Calculated properties

formula; symmetry; functional; ρ_calc [g/cc]; average nearest-neighbor distance ⟨dNN⟩ [Å]; lattice parameter a [Å]; b-axis lattice constant [Å]; cell length c [Å]; β (conventional cell) [deg]
In4AlAs2Sb3; Cm; r2SCAN; 5.348; 2.669; 14.76; 4.445; 10.90; 119.6